Gd<sub>2</sub>GeO<sub>5</sub> (P2<sub>1</sub>/c, #14), point defect Ta<sub>Ge</sub>, 1 of 4 replaced by GGA-PBEsol (remark: doubtful) => net spin magnetic moment per cell 55.11 μB, largest atomic spin magnetic moment 6.814 μB
Mg<sub>12</sub>In<sub>3</sub>Ga (P4/mmm, #123), point defect Al<sub>Mg</sub> (site 4 of 5), 1 of 48 replaced by optB88-vdW => electronic DOS in a window of about ±0.4 eV centered on the Fermi energy 0.355 states/eV per atom
AlB2PAs2 (Imm2) by r²SCAN => harmonic average of the effective mass of holes over crystal directions 0.258 m₀
HfCu<sub>2</sub>Al (P6<sub>3</sub>/mmc, #194), (10-10)-oriented surface, 3.6 Å thick film by BEEF-vdW => electronic DOS in a window of about ±0.2 eV centered on the Fermi energy 0.867 states/eV per atom